Crystal & Case & Functional & Remark & Result \\
\hline
pair of neutral F and Fe atoms in vacuum & lowest electronic state found, relative to the separate atoms & scalar-relativistic PBE0 & not checked against measurements & two-body interaction energy at 0.9 Å separation 48.28 eV; two-body interaction energy at 1 Å separation 28.25 eV; two-body interaction energy at 1.1 Å separation 14.84 eV; two-body interaction energy at 1.2 Å separation 6.325 eV; two-body interaction energy at 1.3 Å separation 1.228 eV; two-body interaction energy at 1.4 Å separation -1.727 eV \\
an isolated pair of neutral Al and Hg atoms & lowest electronic state found, relative to the separate atoms & scalar-relativistic MP2 & not checked against measurements & two-body interaction energy at 0.6 Å separation 856.6 eV; two-body interaction energy at 0.7 Å separation 513.1 eV; two-body interaction energy at 0.8 Å separation 323.0 eV; two-body interaction energy at 0.9 Å separation 207.2 eV; two-body interaction energy at 1 Å separation 131.7 eV; two-body interaction energy at 1.1 Å separation 84.42 eV \\
pair of neutral Li and Zr atoms in vacuum & lowest electronic state found, relative to the separate atoms & scalar-relativistic LDA & not checked against measurements & two-body interaction energy at 0.8 Å separation 68.26 eV; two-body interaction energy at 0.9 Å separation 44.08 eV; two-body interaction energy at 1 Å separation 28.32 eV; two-body interaction energy at 1.1 Å separation 18.02 eV; two-body interaction energy at 1.2 Å separation 11.37 eV; two-body interaction energy at 1.3 Å separation 7.151 eV \\
pair of neutral As and Ta atoms in vacuum & lowest electronic state found, relative to the separate atoms & scalar-relativistic MP2 & not checked against measurements; lacks spin-orbit coupling, which matters here & two-body interaction energy at 1 Å separation 183.6 eV; two-body interaction energy at 1.1 Å separation 116.0 eV; two-body interaction energy at 1.2 Å separation 73.60 eV; two-body interaction energy at 1.3 Å separation 46.82 eV; two-body interaction energy at 1.4 Å separation 29.38 eV; two-body interaction energy at 1.5 Å separation 17.88 eV \\
pair of neutral Li and Mn atoms in vacuum & lowest electronic state found, relative to the separate atoms & scalar-relativistic ωB97M-V & not checked against measurements & two-body interaction energy at 0.3 Å separation 704.2 eV; two-body interaction energy at 0.35 Å separation 478.0 eV; two-body interaction energy at 0.4 Å separation 336.4 eV; two-body interaction energy at 0.45 Å separation 244.8 eV; two-body interaction energy at 0.5 Å separation 183.2 eV; two-body interaction energy at 0.6 Å separation 108.5 eV \\
pair of neutral B and Sr atoms in vacuum & lowest electronic state found, relative to the separate atoms & scalar-relativistic PBE0 & not checked against measurements & two-body interaction energy at 0.4 Å separation 826.6 eV; two-body interaction energy at 0.45 Å separation 600.9 eV; two-body interaction energy at 0.5 Å separation 447.5 eV; two-body interaction energy at 0.6 Å separation 265.3 eV; two-body interaction energy at 0.7 Å separation 167.3 eV; two-body interaction energy at 0.8 Å separation 107.0 eV \\
an isolated pair of neutral Se and Nb atoms & lowest electronic state found, relative to the separate atoms & scalar-relativistic MP2 & not checked against measurements & two-body interaction energy at 0.4 Å separation 4098.5 eV; two-body interaction energy at 0.45 Å separation 2964.9 eV; two-body interaction energy at 0.5 Å separation 2176.4 eV; two-body interaction energy at 0.6 Å separation 1149.9 eV; two-body interaction energy at 0.7 Å separation 658.5 eV; two-body interaction energy at 0.8 Å separation 404.3 eV \\
an isolated pair of neutral He and Ge atoms & lowest electronic state found, relative to the separate atoms & scalar-relativistic r2SCAN & not checked against measurements & two-body interaction energy at 0.7 Å separation 54.11 eV; two-body interaction energy at 0.8 Å separation 32.82 eV; two-body interaction energy at 0.9 Å separation 20.10 eV; two-body interaction energy at 1 Å separation 12.49 eV; two-body interaction energy at 1.1 Å separation 7.880 eV; two-body interaction energy at 1.2 Å separation 5.060 eV \\
pair of neutral Al and Cu atoms in vacuum & lowest electronic state found, relative to the separate atoms & scalar-relativistic Hartree-Fock & not checked against measurements & two-body interaction energy at 0.2 Å separation 7200.6 eV; two-body interaction energy at 0.25 Å separation 4577.7 eV; two-body interaction energy at 0.3 Å separation 2986.9 eV; two-body interaction energy at 0.35 Å separation 2022.1 eV; two-body interaction energy at 0.4 Å separation 1413.1 eV; two-body interaction energy at 0.45 Å separation 1012.7 eV \\
pair of neutral Mg and Tc atoms in vacuum & lowest electronic state found, relative to the separate atoms & scalar-relativistic CCSD(T) & not checked against measurements & two-body interaction energy at 2.4 Å separation 0.262 eV \\
an isolated pair of neutral Ni and La atoms & lowest electronic state found, relative to the separate atoms & scalar-relativistic Hartree-Fock & not checked against measurements & two-body interaction energy at 0.3 Å separation 9472.9 eV; two-body interaction energy at 0.35 Å separation 6363.1 eV; two-body interaction energy at 0.4 Å separation 4453.6 eV; two-body interaction energy at 0.45 Å separation 3123.8 eV; two-body interaction energy at 0.5 Å separation 2227.4 eV; two-body interaction energy at 0.6 Å separation 1223.7 eV \\
an isolated pair of neutral Mg and W atoms & lowest electronic state found, relative to the separate atoms & scalar-relativistic PBE0 & not checked against measurements & two-body interaction energy at 0.25 Å separation 8433.4 eV; two-body interaction energy at 0.3 Å separation 5354.5 eV; two-body interaction energy at 0.35 Å separation 3567.7 eV; two-body interaction energy at 0.4 Å separation 2478.8 eV; two-body interaction energy at 0.45 Å separation 1772.4 eV; two-body interaction energy at 0.5 Å separation 1287.2 eV \\
pair of neutral Xe and Pt atoms in vacuum & lowest electronic state found, relative to the separate atoms & scalar-relativistic Hartree-Fock & not checked against measurements; lacks spin-orbit coupling, which matters here & two-body interaction energy at 2 Å separation 4.590 eV; two-body interaction energy at 2.2 Å separation 2.065 eV; two-body interaction energy at 2.4 Å separation 1.204 eV \\
pair of neutral Mn and I atoms in vacuum & lowest electronic state found, relative to the separate atoms & scalar-relativistic Hartree-Fock & not checked against measurements & two-body interaction energy at 0.7 Å separation 660.4 eV; two-body interaction energy at 0.8 Å separation 416.2 eV; two-body interaction energy at 0.9 Å separation 272.1 eV; two-body interaction energy at 1 Å separation 179.7 eV; two-body interaction energy at 1.1 Å separation 119.1 eV; two-body interaction energy at 1.2 Å separation 79.66 eV \\
pair of neutral Kr and Tc atoms in vacuum & lowest electronic state found, relative to the separate atoms & scalar-relativistic PBE0 & not checked against measurements & two-body interaction energy at 1.3 Å separation 53.86 eV; two-body interaction energy at 1.4 Å separation 35.75 eV; two-body interaction energy at 1.5 Å separation 23.89 eV; two-body interaction energy at 1.6 Å separation 16.02 eV; two-body interaction energy at 1.8 Å separation 7.334 eV; two-body interaction energy at 2 Å separation 3.470 eV \\
pair of neutral Cl and Ar atoms in vacuum & lowest electronic state found, relative to the separate atoms & scalar-relativistic PBE0 & not checked against measurements & two-body interaction energy at 0.45 Å separation 983.5 eV; two-body interaction energy at 0.5 Å separation 741.6 eV; two-body interaction energy at 0.6 Å separation 454.8 eV; two-body interaction energy at 0.7 Å separation 300.4 eV; two-body interaction energy at 0.8 Å separation 203.3 eV; two-body interaction energy at 0.9 Å separation 133.2 eV \\
an isolated pair of neutral Ni and Sr atoms & lowest electronic state found, relative to the separate atoms & scalar-relativistic MP2 & not checked against measurements & two-body interaction energy at 0.35 Å separation 4691.7 eV; two-body interaction energy at 0.4 Å separation 3261.8 eV; two-body interaction energy at 0.45 Å separation 2342.3 eV; two-body interaction energy at 0.5 Å separation 1707.6 eV; two-body interaction energy at 0.6 Å separation 962.5 eV; two-body interaction energy at 0.7 Å separation 540.1 eV \\
pair of neutral S and La atoms in vacuum & lowest electronic state found, relative to the separate atoms & scalar-relativistic r2SCAN & not checked against measurements; r2SCAN's free La atom has a configuration that isn't the lowest in CCSD(T) & two-body interaction energy at 1.6 Å separation 9.682 eV; two-body interaction energy at 1.8 Å separation 0.156 eV; two-body interaction energy at 2 Å separation -4.149 eV; two-body interaction energy at 2.2 Å separation -5.790 eV \\
an isolated pair of neutral Ca and Pb atoms & lowest electronic state found, relative to the separate atoms & scalar-relativistic LDA & not checked against measurements; lacks spin-orbit coupling, which matters here & two-body interaction energy at 1.6 Å separation 18.70 eV; two-body interaction energy at 1.8 Å separation 8.441 eV; two-body interaction energy at 2 Å separation 3.607 eV; two-body interaction energy at 2.2 Å separation 0.997 eV; two-body interaction energy at 2.4 Å separation -0.590 eV; two-body interaction energy at 2.6 Å separation -1.421 eV \\
pair of neutral Ru and Re atoms in vacuum & lowest electronic state found, relative to the separate atoms & scalar-relativistic CCSD(T) & not checked against measurements; lacks spin-orbit coupling, which matters here & two-body interaction energy at 1.2 Å separation 81.51 eV; two-body interaction energy at 1.3 Å separation 47.17 eV; two-body interaction energy at 1.4 Å separation 26.15 eV; two-body interaction energy at 1.5 Å separation 13.44 eV; two-body interaction energy at 1.6 Å separation 5.932 eV; two-body interaction energy at 2 Å separation -0.890 eV \\
pair of neutral Li and S atoms in vacuum & lowest electronic state found, relative to the separate atoms & scalar-relativistic Hartree-Fock & not checked against measurements & two-body interaction energy at 0.05 Å separation 9865.8 eV; two-body interaction energy at 0.07 Å separation 6310.8 eV; two-body interaction energy at 0.1 Å separation 3766.5 eV; two-body interaction energy at 0.125 Å separation 2653.7 eV; two-body interaction energy at 0.15 Å separation 1964.5 eV; two-body interaction energy at 0.2 Å separation 1201.6 eV \\
an isolated pair of neutral Li and B atoms & lowest electronic state found, relative to the separate atoms & scalar-relativistic MP2 & not checked against measurements & two-body interaction energy at 0.25 Å separation 306.9 eV; two-body interaction energy at 0.3 Å separation 212.1 eV; two-body interaction energy at 0.35 Å separation 149.9 eV; two-body interaction energy at 0.4 Å separation 108.1 eV; two-body interaction energy at 0.45 Å separation 79.43 eV; two-body interaction energy at 0.5 Å separation 59.56 eV \\
pair of neutral Cl and Re atoms in vacuum & lowest electronic state found, relative to the separate atoms & scalar-relativistic r2SCAN & not checked against measurements; lacks spin-orbit coupling, which matters here & two-body interaction energy at 1 Å separation 131.4 eV; two-body interaction energy at 1.1 Å separation 82.80 eV; two-body interaction energy at 1.2 Å separation 51.90 eV; two-body interaction energy at 1.3 Å separation 32.39 eV; two-body interaction energy at 1.4 Å separation 19.64 eV; two-body interaction energy at 1.5 Å separation 11.19 eV \\
pair of neutral C and Ta atoms in vacuum & lowest electronic state found, relative to the separate atoms & scalar-relativistic CCSD(T) & not checked against measurements; lacks spin-orbit coupling, which matters here & two-body interaction energy at 0.8 Å separation 121.1 eV; two-body interaction energy at 0.9 Å separation 69.96 eV; two-body interaction energy at 1 Å separation 39.66 eV; two-body interaction energy at 1.1 Å separation 21.10 eV; two-body interaction energy at 1.2 Å separation 9.819 eV; two-body interaction energy at 1.3 Å separation 2.956 eV \\